{"formula": "Au5Cu4", "sg": "I4/mmm", "case": "(001) surface, 7.3 Å film", "xc": "SG4", "remark": "doubtful", "density of states within about 0.2 eV of the Fermi energy [states/eV per atom]": 0.275}
{"formula": "F6 Fr2 Lu1 Rb1 (110)", "sg": "Fm-3m, no. 225", "case": "6.8 Å thick layer", "xc": "PBEsol", "electron affinity [eV]": 1.62}
{"formula": "Ru2CoCu", "sg": "P-6m2", "case": "neutral Ru-on-Cu antisite, 36-atom cell", "xc": "SOGGA", "remark": "doubtful", "M_tot per cell [Bohr magnetons]": 8.403}
{"formula": "Co7 Ge6 Ti4", "sg": "Im-3m, no. 229", "case": "substitutional Ta impurity at the Ti site, 1 out of 8", "xc": "rev-vdW-DF2", "density of states within about 0.4 eV of the Fermi energy [states/eV per atom]": 0.816}
{"formula": "Rh7 Y1", "sg": "Fm-3m, no. 225", "case": "neutral Y vacancy, 32-site supercell", "xc": "r²SCAN", "density of states within about 0.4 eV of the Fermi energy [states/eV per atom]": 1.094}
{"formula": "Ag2 Ba3 Zn4 (001)", "sg": "C2/m, no. 12", "case": "8.9 Å thick layer", "xc": "PBEsol", "density of states within about 0.2 eV of the Fermi energy [states/eV per atom]": 0.668}
{"formula": "Np1 S2 (001)", "sg": "P4/nmm, no. 129", "case": "14.9 Å thick layer", "xc": "r²SCAN", "density of states within about 0.2 eV of the Fermi energy [states/eV per atom]": 0.658, "spin polarisation near the Fermi level [%]": 72.42, "maximum spin magnetic moment on a single atom [Bohr magnetons]": 3.595}
{"formula": "Mg1 Pt2 Sc2", "sg": "P4/mbm, no. 127", "xc": "PBEsol", "remark": "without LO-TO splitting", "highest phonon wavenumber at q = 0 (without LO–TO splitting) [cm⁻¹]": 271}
{"formula": "Fe4 In1 Ta1", "sg": "F-43m, no. 216", "case": "neutral In antisite on the Fe site, 24-atom supercell, referenced to the pure elements", "xc": "HSE06", "remark": "doubtful: it includes the strain energy of another functional's geometry", "defect formation energy [eV]": 1.33}
{"formula": "Mg2Cd2HgTe5", "sg": "Imm2", "case": "(100) surface, 4.6 Å film", "xc": "r²SCAN", "electron affinity [eV]": 3.29}
{"formula": "Ce1 Fe2 P2", "sg": "I4/mmm, no. 139", "case": "substitutional La impurity at the Ce site, 1 out of 5", "xc": "r²SCAN", "substitution energy [eV]": 0.15}
{"formula": "LaPd4Zn8", "sg": "C2/m", "case": "Ni substituting for Zn (14-fold site), 1 in 16", "xc": "r²SCAN+rVV10", "density of states within about 0.4 eV of the Fermi energy [states/eV per atom]": 0.420}